| compound | case | functional | remark | binding energy (positive if bound) relative to interstitial H 4.9 Å into the amorphous In2O3 (Fermi level at the VBM of amorphous In2O3) [eV] |
|---|---|---|---|---|
| Ti on In's site with added H near the interface of amorphous HfO2 on amorphous In2O3 | 3.0 Å into the amorphous In2O3 from interface 1 | DFT (r2SCAN) | one site in one model; its depth differs with its charge; not checked against measurements | -0.37 |